Computed values

crystal; space group; method; K0 [GPa]
Bi2O2Se; I4/mmm; DFT (PBEsol); 88
monoclinic Cd₃HgZn₂S₆; Cm; PET-OMat-S (machine-learned potential); 56